* Ir4SnP11 [P1, triclinic], far pair: GGA-PBEsol (remark: doubtful) interaction energy of the pair (negative for attraction) -0.120 eV
* Co5IrPd6 [Cm], far pair: HSE (remark: doubtful: it includes the strain energy of another functional's geometry) interaction energy of the pair (negative for attraction) 0.371 eV
* In7GaGeP7 [P1, triclinic], far pair: r²SCAN interaction energy of the pair (negative for attraction) 0.032 eV
* Sc2Cu2Hf2AsS7 [P2_1/m, monoclinic], middle pair: r²SCAN (remark: doubtful: the cell, or its vacuum, may be too small for this result) interaction energy of the pair (negative for attraction) -0.234 eV
* Hf5CdSi4 [Imma, orthorhombic], far pair: DFT-LDA (remark: doubtful: it includes the strain energy of another functional's geometry) interaction energy of the pair (negative for attraction) 0.435 eV
* Cu10In5B5As2S18 [P1], far pair: MACE-MPA-0 (machine-learned potential) interaction energy of the pair (negative for attraction) -0.008 eV
* Ge7SbSSe6Te [P1, triclinic], middle pair: HSE (remark: doubtful: it includes the strain energy of another functional's geometry) interaction energy of the pair (negative for attraction) -0.388 eV
* Mg2Cd2Zn4AsTe7 [Cm, monoclinic], middle pair: HSE (remark: doubtful: it includes the strain energy of another functional's geometry) interaction energy of the pair (negative for attraction) -0.070 eV
* Sr2Ca2La4In7Sn [Cm, monoclinic], close pair: PET-MAD-S 1.6 (machine-learned potential) interaction energy of the pair (negative for attraction) 0.060 eV
* Ba6Au3Cu9Zn2As10 [P2, monoclinic], far pair: r²SCAN (remark: doubtful) interaction energy of the pair (negative for attraction) 0.368 eV
* Ir4SeO7 [P1, triclinic], middle pair: HSE (remark: doubtful: it includes the strain energy of another functional's geometry) interaction energy of the pair (negative for attraction) -0.743 eV
* Ti17Sn [P6/mmm], close pair: HSEsol (remark: doubtful: it includes the strain energy of another functional's geometry) interaction energy of the pair (negative for attraction) 0.731 eV
* Ag7HgAl4 [P1, triclinic], close pair: HSE (remark: doubtful: it includes the strain energy of another functional's geometry) interaction energy of the pair (negative for attraction) 0.147 eV
* Cd2Sn4Zn2O7N [P1, triclinic], far pair: B3LYP (remark: doubtful: it includes the strain energy of another functional's geometry) interaction energy of the pair (negative for attraction) 0.500 eV
* Sr7CaSb2As2 [Immm, orthorhombic], close pair: MS-PBEl (remark: doubtful: it includes the strain energy of another functional's geometry) interaction energy of the pair (negative for attraction) -0.023 eV
* Ca2Mg25Sc18Ru9 [Cmmm, orthorhombic], middle pair: r²SCAN (remark: doubtful) interaction energy of the pair (negative for attraction) -0.196 eV